Computed values

Formula	System	Functional	Remark	Mean length of the stretching bonds [Å]	Cartesian force constant between the bond's two atoms (along the bond) [eV/Å²]
amorphous SiO2 with 4.1 OH per nm²	band of the antisymmetric C-H stretch of CH2 bonded to C and N (the lower in wavenumber of 2 such; one mode per cell) at the reacting site before the step O-H* + (O)2Hf(NEtMe)2* → (O)3Hf(NEtMe)* + HNEtMe (earlier: Hf(NEtMe)4 binds at O-H and loses NEtMe as HNEtMe, then the grafted group loses NEtMe as HNEtMe to another O-H), 1.5 nm² cell	r²SCAN+rVV10	one small patch, and a learned potential made the glass	1.102	27.2